Computed values

Formula & Space group & System & Functional & Result & experiment \\
\hline
Ca$_{3}$Mg$_{2}$Cu$_{2}$P$_{4}$ & P-3m1 & - & r²SCAN & lattice constant a 4.105 Å; c 14.84 Å & - \\
Tl$_{5}$F$_{3}$Br$_{2}$ & C2/m & oxygen-for-fluorine substitution (4-fold site), 1 out of 9 & GGA-PBEsol & lattice constant a 14.95 Å; cell parameter along the b axis 4.245 Å; c 9.507 Å; average distance from the dopant site to its 4 nearest neighbors 2.374 Å; relative change in mean atomic volume -3.821 % & - \\
BaAgCrTe3 & P21/m & Rb substituting for Ba, 1 in 4 & r²SCAN & lattice constant a 8.538 Å; cell parameter along the b axis 4.304 Å; c 10.19 Å; average distance from the dopant site to its 15 nearest neighbors 3.899 Å; relative change in mean atomic volume 0.821 % & - \\
Ti$_{6}$In$_{2}$N & P-3m1 & - & r²SCAN & lattice constant a 5.932 Å; c 4.793 Å & - \\
Hf$_{6}$In$_{2}$N & P-3m1 & - & r²SCAN & lattice constant a 6.286 Å; c 5.130 Å; calculated density 12.43 g cm⁻³; average nearest-neighbor distance ⟨d$_{NN}$⟩ 2.437 Å; shortest nearest-neighbor distance 2.237 Å & - \\
RbCaVCl6 & P312 & - & r²SCAN & lattice constant a 6.728 Å; c 7.131 Å; calculated density 2.312 g cm⁻³; average nearest-neighbor distance ⟨d$_{NN}$⟩ 2.534 Å; nearest-neighbor distance averaged over Cl atoms 2.399 Å & - \\
Co$_{3}$Pt$_{2}$NiSi$_{3}$ & P3m1 & indium-for-silicon substitution (next to 7 Co and 1 Pt), 1 out of 12 & r²SCAN & lattice constant a 3.845 Å; c 9.431 Å; average distance from the dopant site to its 8 nearest neighbors 2.508 Å; relative change in mean atomic volume 2.566 % & - \\
Co$_{3}$AgCu$_{3}$ & R3m & - & r²SCAN & lattice constant a 2.577 Å; c 44.19 Å; calculated density 9.320 g cm⁻³; average nearest-neighbor distance ⟨d$_{NN}$⟩ 2.505 Å; shortest nearest-neighbor distance 2.462 Å & - \\
Sc$_{2}$Au$_{3}$In & P-3m1 & - & r²SCAN & lattice constant a 4.760 Å; c 11.82 Å & - \\
ZrTaCo4 & F-43m & Y substituting for Zr, 1 in 4 & r²SCAN & lattice constant a 6.874 Å; average distance from the dopant site to its 16 nearest neighbors 2.921 Å; relative change in mean atomic volume 1.290 % & - \\
BaSn$_{3}$O$_{4}$ & P-62c & lithium-for-tin substitution, 1 out of 12 & r²SCAN & lattice constant a 7.672 Å; c 6.059 Å; average distance from the dopant site to its 3 nearest neighbors 1.866 Å; relative change in mean atomic volume -0.114 % & - \\
MoNi$_{4}$ & I4/m & - & r²SCAN & lattice constant a 5.672 Å; c 3.520 Å; calculated density 9.698 g cm⁻³; average nearest-neighbor distance ⟨d$_{NN}$⟩ 2.507 Å; mean bond length at the Mo site for 12-fold coordination 2.524 Å & a = 5.72, c = 3.56 Å (D1a) \\
Al$_{2}$SiO$_{5}$ & Pnnm & carbon-for-oxygen substitution (site 4 of 4), 1 out of 20 & HSE & lattice constant a 7.852 Å; cell parameter along the b axis 7.916 Å; c 5.602 Å; average distance from the dopant site to its 2 nearest neighbors 1.880 Å; relative change in mean atomic volume 1.894 % & - \\
Ni$_{5}$Cu$_{3}$In$_{4}$ & P3m1 & - & r²SCAN & lattice constant a 4.256 Å; c 10.60 Å & - \\
Ru$_{3}$Ir$_{2}$Co$_{5}$ & P3m1 & iron-for-cobalt substitution (site 1 of 5), x_Fe = 6.67% & GGA-PBEsol & lattice constant a 2.633 Å; c 20.44 Å; average distance from the dopant site to its 12 nearest neighbors 2.541 Å; relative change in mean atomic volume 0.146 % & - \\
Ti3SiO8 & Pm & V substituting for Ti (site 3 of 3), 1 in 6 & HSE & lattice constant a 5.770 Å; cell parameter along the b axis 3.680 Å; c 8.579 Å; average distance from the dopant site to its 5 nearest neighbors 1.852 Å; relative change in mean atomic volume -0.811 % & - \\
CaTiSb2 & R3m & Lu substituting for Ca, 1 in 7 & r²SCAN & lattice constant a 4.106 Å; c 21.74 Å; average distance from the dopant site to its 6 nearest neighbors 3.103 Å; relative change in mean atomic volume -1.120 % & - \\
RaAgSF & P4/nmm & Cd substituting for Ag, 1 in 8 & r²SCAN & lattice constant a 4.343 Å; c 9.671 Å; average distance from the dopant site to its 4 nearest neighbors 2.724 Å; relative change in mean atomic volume 1.733 % & - \\
Ge (germanium) & P-3m1 & chromium substitutional, 1 out of 36 & r²SCAN & lattice constant a 4.003 Å; c 6.597 Å; average distance from the dopant site to its 4 nearest neighbors 2.455 Å; relative change in mean atomic volume 0.430 % & - \\
Sc$_{6}$Zn$_{7}$ & R-3m & - & GGA-PBEsol & lattice constant a 5.258 Å; c 28.69 Å; calculated density 5.275 g cm⁻³; average nearest-neighbor distance ⟨d$_{NN}$⟩ 2.765 Å; mean bond length at the Sc site for 14-fold coordination 3.109 Å & - \\
C54 TiSi2 & Fddd & Sb substituting for Ti, 1 in 12 & r²SCAN & lattice constant a 4.782 Å; cell parameter along the b axis 8.318 Å; c 8.661 Å; average distance from the dopant site to its 10 nearest neighbors 2.880 Å; relative change in mean atomic volume 2.873 % & - \\
MgAc2O4 & I4/mmm & N substituting for O (next to 2 Mg), 1 in 20 & HSE & lattice constant a 3.949 Å; c 13.14 Å; average distance from the dopant site to its 2 nearest neighbors 2.033 Å; relative change in mean atomic volume 0.647 % & - \\
BaCuSeF & P4/nmm & S substituting for F, 1 in 8 & r²SCAN & lattice constant a 4.254 Å; c 9.413 Å; average distance from the dopant site to its 4 nearest neighbors 2.801 Å; relative change in mean atomic volume 4.243 % & - \\
diamond cubic elemental silicon & - & cobalt substitutional, 1 out of 32 & r²SCAN & lattice constant a 5.422 Å; average distance from the dopant site to its 4 nearest neighbors 2.257 Å; relative change in mean atomic volume -0.957 % & - \\
ordered GeS$_{0.125}$Se$_{0.875}$ & Cm & - & r²SCAN+rVV10 & lattice constant a 9.031 Å; cell parameter along the b axis 7.560 Å; c 10.99 Å & - \\
Be12Nb & I4/mmm & - & r²SCAN & lattice constant a 7.332 Å; c 4.186 Å & a = 7.376, c = 4.258 Å (ThMn12 type) \\
BaAu$_{2}$Ga$_{2}$ & I4/mmm & - & r²SCAN & lattice constant a 4.572 Å; c 11.10 Å & - \\
Sc$_{3}$NiAl$_{5}$ & P31m & - & r²SCAN & lattice constant a 6.690 Å; c 4.077 Å & - \\
WFe2Ni & I-4m2 & Re substituting for W, 1 in 8 & GGA-PBEsol & lattice constant a 3.608 Å; c 7.117 Å; average distance from the dopant site to its 12 nearest neighbors 2.523 Å; relative change in mean atomic volume -0.314 % & - \\
YCu$_{4}$Ga$_{6}$ & P-6m2 & cadmium-for-gallium substitution (12-fold site), 1 out of 18 & r²SCAN & lattice constant a 7.085 Å; c 3.985 Å; average distance from the dopant site to its 12 nearest neighbors 2.892 Å; relative change in mean atomic volume 1.093 % & - \\
KBe2BO3F2 & R32 & Rb substituting for K, 1 in 4 & r²SCAN & lattice constant a 4.434 Å; c 18.76 Å; average distance from the dopant site to its 6 nearest neighbors 2.823 Å; relative change in mean atomic volume 1.978 % & - \\
GeRhTe$_{3}$ & R-3 & - & HSE06+D3 & lattice constant a 6.752 Å; c 20.45 Å; calculated density 6.892 g cm⁻³; average nearest-neighbor distance ⟨d$_{NN}$⟩ 2.566 Å; average interlayer spacing 6.815 Å & - \\